Compound; Symmetry; Method; Remark; Total magnetic moment per atom [μB/atom]
NbCuO4; C2/m, #12; r2SCAN; -; 0.0
SrBi5O9; P1; r²SCAN+rVV10; the magnetic order is undecided; 0.0
La6O10; P-1, #2; r2SCAN; -; 0.0
SnFeW2; I4/mmm, #139; r2SCAN; -; 0.0
CoYGe2; Cmcm, #63; r2SCAN; -; 0.0
MnMoSb2; Pmc21, #26; r²SCAN+rVV10; -; 0.8
MoN; Pm-3m; r2SCAN; -; 0.0
RuPoBr6; R-3, #148; r²SCAN+rVV10; -; 0.0
Zn2OS; P21, #4; r²SCAN+rVV10; -; 0.0
Cu3AsP; I4mm, #107; r²SCAN+rVV10; -; 0.0
CoNiLa2O6; R-3, #148; r2SCAN; -; 0.3
MoInO3; C2/m, #12; r²SCAN+rVV10; -; 0.0
Ag4Ca3Si3; C2/m, #12; r2SCAN; -; 0.0
Sn3In2RuNb; Fmm2, #42; r2SCAN; -; 0.0
Pd3Mn2Li; I41/amd, #141; r2SCAN; -; 0.0
ZrOsSi; P-62m; r2SCAN; -; 0.0
FeY2S4; Cm, #8; r²SCAN+rVV10; -; 0.0
InTiN2; R-3m; r2SCAN; -; 0.0
LiNi2O(PO4); I41md; r²SCAN+U; -; 0.0
Mn4W2TaB4; I4/mmm, #139; r2SCAN; -; 0.7
FeAgLaBaO5; P4/nmm, #129; r²SCAN+U; -; 0.0
HfSr3O5; C2, #5; r2SCAN; -; 0.0
perovskite VMnO3; Pnma, #62; r²SCAN+U; -; 0.0
SrMnC2O6; P21, #4; r²SCAN+U; -; 0.0
PtTiSF6; I-42d; r²SCAN+U+rVV10; -; 0.0
CuPd5V4; P4/m, #83; PBEsol; -; 0.0
WNbS5; Pm, #6; r²SCAN+rVV10; -; 0.0
Bi15Mn7Ca38N15; C2/m, #12; r²SCAN+rVV10; -; 0.0
TaInO; P1, #1; r2SCAN; -; 0.0
ZrRu2O5; Pnma; r2SCAN; -; 0.0
GaFe2La2Ge2Si; P1, #1; r2SCAN; -; 0.0
Mo2C; P-31m, #162; r2SCAN; -; 0.0